| Compound | Case | Functional | Remark | Result |
|---|---|---|---|---|
| the reaction CCO* → C2* + O* on Mo(110) | - | harmonic transition-state theory on r2SCAN+rVV10//rev-vdW-DF2 | the same calculation in rev-vdW-DF2 missed its lab check on barriers | log₁₀ of the forward rate constant k_f (s⁻¹) at 200 °C 7.7; log₁₀ of the forward rate constant k_f (s⁻¹) at 300 °C 8.5; log₁₀ of the forward rate constant k_f (s⁻¹) at 400 °C 9.2; log10(k_rev/s⁻¹) at 300 °C, per site at unit coverages -11.7 |
| reaction Ru(C6H6)(chd)* → Ru(cyclo[CCHCHCHCHCH])(chd)* + H* on Ru(0001) | chd: 1,3-cyclohexadiene | harmonic transition-state theory on r2SCAN+rVV10//rev-vdW-DF2 | the same calculation in rev-vdW-DF2 missed its lab check on barriers | log₁₀ of the forward rate constant k_f (s⁻¹) at 200 °C 6.2; log₁₀ of the forward rate constant k_f (s⁻¹) at 300 °C 7.4; log₁₀ of the forward rate constant k_f (s⁻¹) at 400 °C 8.2; log10(k_rev/s⁻¹) at 300 °C, per site at unit coverages -15.8; log10 of the reactive sticking coefficient at 300 °C 0.0 |
| surface reaction cyclo[CH(O)CHCHCHCHCH](ads) → cyclo[CCHCH(O)CHCHCH](ads) + H(ads) on Ir(211) | - | harmonic transition-state theory on r2SCAN+rVV10//rev-vdW-DF2 | the same calculation in rev-vdW-DF2 missed its lab check on barriers | log₁₀ of the forward rate constant k_f (s⁻¹) at 200 °C 5.7; log₁₀ of the forward rate constant k_f (s⁻¹) at 300 °C 7.0; log₁₀ of the forward rate constant k_f (s⁻¹) at 400 °C 7.9; log10(k_rev/s⁻¹) at 300 °C, per site at unit coverages 7.7 |
| surface reaction cyclo[CH2CH2CH2CH2CH](ads) → cyclo[CH2CH2CH2CHCH](ads) + H(ads) on Rh(111) | - | harmonic transition-state theory on r2SCAN+rVV10//rev-vdW-DF2 | the same calculation in rev-vdW-DF2 missed its lab check on barriers; the saddle is mainly another motion than the bond's breaking; the slab's lower magnetic state isn't used | log₁₀ of the forward rate constant k_f (s⁻¹) at 200 °C 10.5; log₁₀ of the forward rate constant k_f (s⁻¹) at 300 °C 10.9; log₁₀ of the forward rate constant k_f (s⁻¹) at 400 °C 11.1; log10(k_rev/s⁻¹) at 300 °C, per site at unit coverages 5.2 |
| reaction SiCl* + H* → HCl* + Si* on Si-terminated hexagonal MoSi2(10-11) | - | harmonic transition-state theory on r2SCAN+rVV10//rev-vdW-DF2 | the same calculation in rev-vdW-DF2 missed its lab check on barriers | common logarithm of the rate constant of the forward reaction in s⁻¹ per site, at 200 °C and unit coverages -7.5; common logarithm of the rate constant of the forward reaction in s⁻¹ per site, at 300 °C and unit coverages -3.9; common logarithm of the rate constant of the forward reaction in s⁻¹ per site, at 400 °C and unit coverages -1.4; log10(k_rev/s⁻¹) at 300 °C, per site at unit coverages 7.3 |